Calculated properties

| compound | space group | method | ΔHf [eV per atom] |
|---|---|---|---|
| Ge2N2O | Cmc2_1 | LDA | -0.79 |